First-principles data

crystal & space group & method & wavelength at the reflectance minimum [nm] & R at the reflectance dip [%] \\
\hline
low-temperature Mn$_{4}$Al$_{11}$ & - & r²SCAN & 510 & 50 \\
VWMoRu & F$\bar{4}$3m & r²SCAN & 670 & 59 \\
NiZn$_{2}$ & Cmcm & r²SCAN & 470 & 47 \\
MgSn$_{3}$ & P6$_{3}$/mmc & r²SCAN & 700 & 82 \\
Ca$_{2}$AuIn$_{3}$ & Pmm2 & r²SCAN & 420 & 46 \\
Sr$_{4}$Pd$_{3}$Si & Pmm2 & r²SCAN & 440 & 37 \\
Pt$_{9}$Zn$_{2}$In & P4/mmm & r²SCAN & 690 & 58 \\
Ca$_{3}$Ge$_{5}$ & P$\bar{6}$2m & r²SCAN & 700 & 43 \\
LaPdAg$_{2}$In$_{4}$ & R$\bar{3}$m & r²SCAN & 420 & 55 \\
BaCuZnGa2 & I-4m2 & r²SCAN & 410 & 47 \\
LaIrGeN & P4/nmm & r²SCAN & 620 & 30 \\
Ni2PtGe4 & R-3m & r²SCAN & 600 & 50 \\